First-principles data

* a-In<sub>2</sub>O<sub>3</sub>, In atom (bonded to 5 O at 2.07 to 2.34 Å), defect-free quenched configuration #1: LAK on r²SCAN geometries (remark: such values missed their lab check, which had only other elements; a learned potential made the glass) ¹¹⁵In quadrupole coupling C_Q (eQV_zz/h) -149 MHz
* a-InGaZnO<sub>4</sub> cooled at a rate of 270 × 10¹² K/s, In atom (bonded to 6 O at 2.07 to 2.32 Å), defect-free quenched configuration #2: LAK on r²SCAN geometries (remark: such values missed their lab check, which had only other elements; a learned potential made the glass; the sign means little, as η is near 1) ¹¹⁵In quadrupole coupling C_Q (eQV_zz/h) 272 MHz
* a-InGaO (In:Ga = 1:1), In atom (bonded to 5 O; 3.49 Å from the defect) at an O vacancy (charge 0; the missing O was bonded to 1 In and 2 Ga; nearest metals Ga at 1.5 Å, Ga at 1.6 Å, In at 2.3 Å, In at 3.5 Å and Ga at 3.6 Å): HSE06 on r²SCAN geometries (remark: such values missed their lab check, which had only other elements; a learned potential made the glass; includes a lasting rearrangement of the glass) ¹¹⁵In quadrupole coupling C_Q (eQV_zz/h) -360 MHz
* amorphous phase of In-Ga-Zn-O with 1:1:2 cation stoichiometry, In atom (neighbours O at 2.05, 2.14, 2.19, 2.22, 2.25 and 2.36 Å; nearest metal Zn at 3.01 Å; 2.95 Å from the defect) at interstitial H (charge +1; as a hydroxyl; nearest metals Zn at 2.4 Å, Zn at 2.6 Å, Zn at 2.9 Å, In at 2.9 Å and In at 3.4 Å): HSE06 on r²SCAN geometries (remark: such values missed their lab check, which had only other elements; a learned potential made the glass) ¹¹⁵In quadrupole coupling C_Q (eQV_zz/h) -230 MHz, quadrupolar asymmetry parameter η<sub>Q</sub> 0.59
* amorphous phase of In-Ga-Zn-O with 3:1:2 cation stoichiometry, In atom (bonded to 5 O; 2.86 Å from the defect) at an O vacancy holding two H (charge +2; as one H on metal and a hydroxyl; the missing O was bonded to 2 In, 1 Ga and 1 Zn; nearest metals In at 2.0 Å, In at 2.2 Å, Ga at 2.2 Å, Zn at 2.9 Å and Ga at 3.4 Å): r²SCAN (remark: such values missed their lab check, which had only other elements; a learned potential made the glass) ¹¹⁵In quadrupole coupling C_Q (eQV_zz/h) -185 MHz, quadrupolar asymmetry parameter η<sub>Q</sub> 0.84
* amorphous In-Ga-Zn oxide (In:Ga:Zn = 2:1:1), In atom (bonded to 6 O; to 5 O without the defect; 3.65 Å from the defect) at an O vacancy holding one H (charge -1; as H on metal; the missing O was bonded to 1 In, 1 Ga and 2 Zn; nearest metals In at 1.8 Å, Zn at 2.0 Å, Zn at 2.3 Å, Ga at 2.7 Å and Ga at 3.5 Å): HSE06 on r²SCAN geometries (remark: such values missed their lab check, which had only other elements; a learned potential made the glass; it may ionize in a larger cell; metals trap two of the electrons, and in HSE06 such forms are almost never as stable as charge +1) ¹¹⁵In quadrupole coupling C_Q (eQV_zz/h) 201 MHz
* amorphous In-Ga-Zn oxide (In:Ga:Zn = 4:2:3), In atom (bonded to 5 O; to 6 O without the defect; 2.47 Å from the defect) at an O vacancy (charge +2; the missing O was bonded to 2 In, 1 Ga and 1 Zn; nearest metals Ga at 2.0 Å, In at 2.1 Å, In at 2.5 Å, Zn at 2.6 Å and Zn at 3.2 Å): LAK on r²SCAN geometries (remark: such values missed their lab check, which had only other elements; a learned potential made the glass) ¹¹⁵In quadrupole coupling C_Q (eQV_zz/h) -134 MHz
* a-InGaO (In:Ga = 3:1), In atom (bonded to 5 O; 2.27 Å from the defect) at an O vacancy (charge +2; the missing O was bonded to 3 In and 1 Ga; nearest metals Ga at 1.9 Å, In at 2.3 Å, In at 2.5 Å, In at 2.5 Å and In at 3.4 Å): LAK on r²SCAN geometries (remark: such values missed their lab check, which had only other elements; a learned potential made the glass; includes a lasting rearrangement of the glass) ¹¹⁵In quadrupole coupling C_Q (eQV_zz/h) -373 MHz
* amorphous phase of In-Ga-Zn-O with 10:1:1 cation stoichiometry, In atom (bonded to 6 O; 3.15 Å from the defect) at interstitial H (charge +1; as a hydroxyl; nearest metals In at 2.5 Å, In at 2.7 Å, Zn at 2.7 Å, In at 2.9 Å and In at 3.1 Å): LAK on r²SCAN geometries (remark: such values missed their lab check, which had only other elements; a learned potential made the glass; the sign means little, as η is near 1) ¹¹⁵In quadrupole coupling C_Q (eQV_zz/h) -186 MHz
* a-InZnO (In:Zn = 5:1), In atom (bonded to 4 O; 2.86 Å from the defect) at interstitial H (charge -1; as H on metal; nearest metals Zn at 1.6 Å, In at 1.9 Å, In at 2.9 Å, Zn at 3.1 Å and In at 3.5 Å): HSE06 on r²SCAN geometries (remark: such values missed their lab check, which had only other elements; a learned potential made the glass; usually not the lowest form at this charge; the sign means little, as η is near 1) ¹¹⁵In quadrupole coupling C_Q (eQV_zz/h) -178 MHz
* amorphous phase of In-Ga-Zn-O with 4:1:1 cation stoichiometry, In atom (bonded to 6 O; 2.44 Å from the defect) at interstitial H (charge +1; as a hydroxyl; nearest metals In at 2.4 Å, In at 2.8 Å, In at 2.8 Å, In at 2.9 Å and Ga at 3.0 Å): HSE06 on r²SCAN geometries (remark: such values missed their lab check, which had only other elements; a learned potential made the glass) ¹¹⁵In quadrupole coupling C_Q (eQV_zz/h) -230 MHz
* amorphous phase of In-Ga-Zn-O with 5:1:3 cation stoichiometry, In atom (bonded to 6 O at 2.08 to 2.47 Å), defect-free quenched configuration #1: r²SCAN (remark: such values missed their lab check, which had only other elements; a learned potential made the glass) ¹¹⁵In quadrupole coupling C_Q (eQV_zz/h) 226 MHz, quadrupolar asymmetry parameter η<sub>Q</sub> 0.83